Computed values

Crystal; Symmetry; Case; Method; Remark; Result
baddeleyite-type HfO₂; -; S–Nb complex (S_O–Nb_Hf), in its lowest form at each charge; DFT (r2SCAN); "its two charges lie on unlike sites or axes; not checked against measurements"; "trap level Et − Ev (+/0) 3.02 eV; dε(+1/0)/dP, referenced to the VBM 17 meV/GPa; d[EC − ε(+1/0)]/dP -11 meV/GPa"
Mo(N(CH3)2)4 adsorbed on Si-terminated tetragonal MoSi2(112) precovered with 4.8 CH3 per nm²; -; 1.65 nm² cell; r2SCAN+rVV10//rev-vdW-DF2; "the same calculation in rev-vdW-DF2 missed its lab check on clean surfaces; an adsorbed state may be short-lived; it binds differently on the clean surface"; adsorption energy relative to that on the clean surface (positive = destabilized) 2.55 eV
V-doped Ge (Fd-3m, 3.4×10²⁰ cm⁻³, 0.781 at.% substitutional V); -; periodic array of neutral dopants, at the undoped r2SCAN lattice, no spin-orbit coupling, conduction band edge taken at L; TASK on r2SCAN geometries; not checked against measurements; "average energy of the majority-spin V d-derived valence-band level, referenced to the valence band maximum -0.62 eV; bottom of the majority-spin V d level in the valence band (above the valence band edge) -0.81 eV; E_top of the majority-spin V d valence-band level, E − E_VBM -0.48 eV; filling of the valence-band majority-spin V d level 100 %; share on V of the majority-spin V d level in the valence band 60 %"
AlCp adsorbed on Al/Cu-terminated η2-CuAl(001) (axes b < c < a); -; -; RPBE//rev-vdW-DF2; the same calculation in rev-vdW-DF2 missed its lab check; "formation energy (against AlCp(g)) -0.81 eV; formation energy w.r.t. Al(s) + CH₄(g) + H₂(g) 6.41 eV"
HfO₂/SiO₂/Si₀.₇₅Ge₀.₂₅(001) (channel strained to Si); -; "Si atom (bonded to 1 O at 1.64 Å, 1 S at 2.03 Å and 2 Ge at 2.43 to 2.44 Å; bonded to the added S; at the Si0.75Ge0.25/SiO2 interface at the channel's lower face) at a Si dangling bond (backed by two Ge and one O) with added S (charge -1; 0.9 Å into the amorphous SiO2 from the Si0.75Ge0.25/SiO2 interface at the channel's lower face) in a stack"; PBEsol ΔSCF on HSE06 geometries; "atoms' shifts narrowly missed their lab check; one small model of the interface; the alloy is an ordered stand-in; the frozen core made Si's shifts 12% too large in test molecules"; "Si 2p CLS vs. the mean BE in the defect-free Si₀.₇₅Ge₀.₂₅ interior 0.65 eV; Si 2p initial-state shift with respect to the average binding energy in the interior of the Si₀.₇₅Ge₀.₂₅ without the defect 0.21 eV; screening contribution to the Si 2p core-level shift, referenced to the average inside the Si₀.₇₅Ge₀.₂₅ without the defect 0.44 eV"
reaction SiH3CH3* → CH3* + SiH3* on Ni-terminated δ-Ni2Si(100) (axes b < a < c) precovered with 5.7 Cl per nm²; -; 1.05 nm² cell; rev-vdW-DF2; "this method missed its lab check on clean surfaces' barriers; the layer rearranges into a higher form than its reference, and a lower one may exist; the barrier may be too low, as DFT didn't follow the whole path"; "energy barrier for the surface reaction from the adsorbed initial state 1.35 eV; activation energy of the reverse reaction from the separately adsorbed products 1.19 eV; transition-state energy relative to the gas-phase reactant -0.13 eV"
single Co adatom on Mo(110) with Cu in a quarter of its top layer; -; -; r2SCAN+rVV10; "functionals disagree on its spin; the added element's arrangement is assumed"; "shortest distance to an Cu atom at the most stable adsorption site 2.35 angstrom; height h at the preferred adsorption site, above the top atom of the clean surface 1.56 angstrom; QTAIM (Bader) charge at the minimum-energy site -0.19 e; magnitude of the Hirshfeld atomic spin population N↑ − N↓ of the adatom at the minimum-energy site 1.97 Bohr magnetons"
Al3Sc; Pm-3m; interstitial N next to a vacancy of Al; RPBE; not checked against measurements; "E_f − E_f,min for N sites, Al-rich limit bounded by zero native defect formation energy 0.99 eV; E_f − E_f,min for N sites, Sc-rich limit bounded by zero native defect formation energy 0.05 eV; relative formation energy of N (most stable site = 0) at chemical potentials midway between the two limits 0.43 eV"
cubic Ni; Fm3̄m, no. 225; in shear on (111) along [-1-12], other stresses relaxed; DFT-PBEsol; past the first instability in PBEsol; "total magnetic moment per 1-atom cell at 17.5% shear strain 0.61 Bohr magnetons; total magnetic moment per 1-atom cell at 21% shear strain 0.60 Bohr magnetons; total magnetic moment per 1-atom cell at 24.5% shear strain 0.58 Bohr magnetons; total magnetic moment per 1-atom cell at 28% shear strain 0.56 Bohr magnetons; total magnetic moment per 1-atom cell at 31.5% shear strain 0.52 Bohr magnetons"
amorphous SiO2 with 4.1 Si-CH3 per nm²; -; one impact of a neutral 35 eV Ar atom, incident along the normal, on a line that passes 0.98 Å from H 1.2 Å above the top and 1.54 Å from H 1.4 Å above the top, slab at 0 K, depths below the host's highest atom, negative above it; r2SCAN molecular dynamics; "one trajectory, not a mean; a learned potential made the glass"; "depth of the incident particle at 36.3 fs -0.08 angstrom; depth of the incident particle at 40.5 fs 0.26 angstrom; depth of the incident particle at 91.6 fs 3.21 angstrom; depth of the incident particle at 221.8 fs 3.59 angstrom; depth of the incident particle at 327.3 fs 0.68 angstrom; depth of the incident particle at 485.2 fs -2.74 angstrom"
α-Al₂O₃; R3̄c, no. 167; F–Cl complex (F_O–Cl_O), in its lowest form at each charge; DFT (r2SCAN); "its two charges lie on unlike sites or axes; not checked against measurements"; "trap level Et − Ev (0/2-) 6.86 eV; dε(0/-2)/dP, referenced to the VBM 29 meV/GPa; d[EC − ε(0/-2)]/dP 21 meV/GPa"
gas-phase dissociative ionization e⁻ + HfCp(NMe2)3 → HfCp(NMe2)2 + NMe2⁺ (rearranged) + 2 e⁻; -; -; PBE0-D3(BJ)//ωB97X-D3(BJ); not checked against measurements; thermodynamic threshold (T = 0 K) 9.62 eV
amorphous GaZnO_x (Ga/Zn = 2/1); -; "Ga atom (neighbours O at 1.86, 1.88 and 1.94 Å; H at 1.56 Å; nearest metal Ga at 3.13 Å; 1.56 Å from the defect) at an O vacancy holding one H (charge -1; as H on metal; the missing O was bonded to 3 Ga; nearest metals Ga at 1.5 Å, Ga at 1.7 Å, Ga at 2.1 Å, Zn at 3.6 Å and Ga at 3.6 Å)"; r2SCAN ΔSCF; "not checked against measurements; a learned potential made the glass; metals trap two of the electrons; without the cell's charged background, about 0.2 eV higher per unit of positive charge"; XPS chemical shift ΔEb of the Ga 2p level relative to its mean in the defect-free film -0.18 eV
non-polar orthorhombic (Pbcn) HfO2 with S on 1.56% of the anion sites; -; stress-free, Hf32O63S cell; DFT-PBEsol; not checked against measurements; relative energy with respect to the ferroelectric Pca2_1 phase 46.9 meV per formula unit
rutile SnO₂; -; Pt-on-Sn substitution (Pt_Sn), in its lowest form at each charge; DD-r2SCAN; "the supercell may bias an open shell's anisotropy; not checked against measurements"; "lowest principal value of the force dipole tensor at defect charge q = +1, Fermi level at the top of the valence band (positive when it dilates the crystal) -9.0 eV; second-largest principal value of the elastic dipole tensor Pij at q = +1 with the Fermi level at the valence band edge (positive sign for expansion) -5.6 eV; most positive principal value of the elastic dipole tensor for charge state +1, Fermi level pinned at the VBM (positive for an expansive defect) -3.8 eV"
bare Pd(111); -; "W atom (in C5O5W; bonded to 5 C, and to 2 Pd of the surface) of reacted W(CO)6 (split into C5O5W (on Pd) and CO (on Pd)), coverage 0.95 per nm²"; r2SCAN+rVV10; other products may be lower; "minimum bond distance r_min(W–C) 2.03 angstrom; maximum W–C bond length 2.11 angstrom; smallest r(W–Pd) to a substrate atom 2.58 angstrom; maximum W–Pd bond distance to the substrate 2.61 angstrom; Δz above the uppermost heavy atom of the adsorbate-free surface 2.1 angstrom"